First-principles data

r2SCAN+rVV10 predicts that CsTlSc₂Br₈ (R3̄) has a minimum scandium–bromine bond distance d_min of 2.48 Å, a minimum thallium–bromine bond distance d_min of 3.29 Å and a minimum cesium–bromine bond distance d_min of 3.77 Å.
r²SCAN gives Mo4ZnAlC2 (P-6m2) a reflectivity for light of wavelength 450 nm of 44 %, a reflectivity for light of wavelength 550 nm of 46 %, a reflectivity for light of wavelength 633 nm of 55 % and a reflectivity for light of wavelength 650 nm of 56 %.
r2SCAN+rVV10 predicts that TaWTeSe₃ (Pm) has a bulk/shear modulus ratio of 1.44, a longitudinal wave velocity of 3.15 km s⁻¹, a S-wave velocity V_S of 1.89 km s⁻¹, an average speed of sound of 2.09 km s⁻¹, a T_D of 220 K and a glass limit of κ_lat of 0.48 W m⁻¹ K⁻¹.
r²SCAN predicts that Au₂AlBi (R3̄m) has a ħω_p of 7.47 eV, an rms electron group velocity at E_F of 11.4 ×10⁵ m/s, a ρλ of 10.2 ×10⁻¹⁶ Ω m², a smallest intraband plasma frequency of 7.09 eV, a largest principal plasma frequency of 8.18 eV and a resistivity scaling figure of merit ρλ for the best axis of 8.79 ×10⁻¹⁶ Ω m².